DFT results

[r²SCAN] IrPtGe₆S₂ [P1̄, No. 2]: L* (CIELAB colour) = 75, CIELAB a* = -1, yellowness (b*) = 0.00, chroma C* = 1
[r²SCAN] zinc metasilicate [Ibam, No. 72]: electric field gradient Vzz at Zn = 6.58 ×10²¹ V/m², EFG asymmetry (Zn) = 0.35, magnitude of the Zn quadrupole coupling constant = 19.4 MHz, highest pure quadrupole resonance frequency of zinc = 5.69 MHz, electric field gradient Vzz at Si = -1.74 ×10²¹ V/m², EFG asymmetry (Si) = 0.53
[r2SCAN+U+rVV10] KMn₂PdBr₈ [P1̄, No. 2]: energy separation to the next valence band of the same spin = 0.07 eV
[r²SCAN] GdCu(SeO3)2Cl [P-1]: minimum Se–O interatomic distance = 1.69 angstrom, minimum Cu–O interatomic distance = 1.92 angstrom, minimum Cu–Cl interatomic distance = 2.30 angstrom, minimum Gd–O interatomic distance = 2.32 angstrom
[r²SCAN] V₃Ru₄Cu [R3̄m, No. 166]: V-3d N(EF) per eV per V atom = 0.43, Ru-4d N(EF) per eV per Ru atom = 0.16, Cu-3d N(EF) per eV per Cu atom = 0.088
[r²SCAN] SrCu₉Si₄ [I4/mcm, No. 140]: unscreened intraband plasma energy = 3.26 eV, minimum unscreened plasma energy over polarizations = 2.62 eV, energy of the lowest-lying plasmon = 16.49 eV, solar absorptance of an opaque sample = 41 %, VLT (10 nm film) = 17 %, spectral width of the indefinite-permittivity range = 0.00 eV
[r²SCAN] Ca₂NiIrZn [Imm2, No. 44]: magnitude of the Ni quadrupole coupling constant = 13.8 MHz, highest pure quadrupole resonance frequency of nickel = 6.93 MHz, electric field gradient Vzz at Zn = 8.60 ×10²¹ V/m², EFG asymmetry (Zn) = 0.66, magnitude of the Zn quadrupole coupling constant = 25.4 MHz, highest pure quadrupole resonance frequency of zinc = 7.09 MHz
[r²SCAN] ScTi₂Nb [P4/mmm, No. 123]: imaginary part of the dielectric constant due to interband transitions at 0.5 eV = 75, imaginary part of the dielectric constant due to interband transitions at 0.75 eV = 62, imaginary part of the dielectric constant due to interband transitions at 1 eV = 44, imaginary part of the dielectric constant due to interband transitions at 1.25 eV = 29, imaginary part of the dielectric constant due to interband transitions at 1.5 eV = 22, imaginary part of the dielectric constant due to interband transitions at 2 eV = 18
[r2SCAN+rVV10] Cs₂KThAt₆ [P4/mmm, No. 123]: Th 5f orbital occupancy per atom = 0.5, occupied Th 5f band center relative to the Fermi level = -4.00 eV, At 6p orbital occupancy per atom = 5.4, occupied At 6p band center relative to the Fermi level = -4.39 eV
[HSE] Sr₂PbMnCl₈ [P2/m, No. 10]: maximum absolute local magnetic moment on Mn (atomic-sphere integration) = 4.53 Bohr magnetons
[r2SCAN+U] Li2Cu2TeO6 [C2/m]: Cu 3d orbital occupancy per atom = 9.2, occupied Cu 3d band center relative to the valence band maximum = -3.25 eV, Te 5s orbital occupancy per atom = 0.7, occupied Te 5s band center relative to the valence band maximum = -9.68 eV, Te 5p orbital occupancy per atom = 1.3, occupied Te 5p band center relative to the valence band maximum = -5.71 eV
[r²SCAN] Au2PdSn [F-43m]: formation energy from the elements = -0.15 eV atom⁻¹